DFT results

Cd2Zn2Te3Se (space group C2) was studied in HSEsol (remark: without LO-TO splitting), where its highest zone-center phonon frequency equals 205 cm-1.

tetragonal Nb3B2 (space group P4/mbm, tetragonal) was studied in DFT-r2SCAN, where its density equals 7.86 g/cm³, its energy above competing phases equals -33 meV/atom, its cohesive energy equals 7.03 eV/atom and its states at Fermi level equals 0.27 per eV per atom. Measurements on Nb3B2 (P4/mbm) find a density of 7.99 g/cm³ (D5a, tetragonal, calculated from lattice constants, X-ray).

Within DFT-r2SCAN, cubic ZrRu3C (space group Pm-3m, cubic) is found to have a resistivity at 300 K of a square wire 8 nm wide in r2SCAN, with any correction for spin-orbit coupling of 36.9 μΩ cm, a Drude lifetime of the electrons at 300 K in r2SCAN, with any correction for spin-orbit coupling of 24.2 fs, a phonon-limited resistivity at 77 K by Ziman's formula in r2SCAN, with any correction for spin-orbit coupling of 1.35 μΩ cm, a plasma energy in r2SCAN, with any correction for spin-orbit coupling of 4.18 eV, a rise of the phonon-limited resistivity with temperature at 300 K in r2SCAN, with any correction for spin-orbit coupling of 0.380 % per K and a ratio of the highest to the lowest resistivity by direction in r2SCAN, with any correction for spin-orbit coupling of 1.00.

Within Boltzmann equation in r²SCAN, ZnBeSi2N4 (space group Pc) (temperature: 300) is found to have a mean lattice thermal conductivity at 300 K by the Boltzmann equation in r2SCAN of 37.37 W/(m K), a lattice thermal conductivity in r2SCAN at 300 K in the worst direction of 35.11 W/(m K), a ratio of the lattice thermal conductivity in r2SCAN at 300 K in the best direction to that in the worst of 1.17, a mean width of the phonons, as a share of their frequency, in r2SCAN at 300 K of 0.4 % and a share of the lattice thermal conductivity that is tunnelling between modes at 300 K by the Boltzmann equation in r2SCAN of 0.51 %.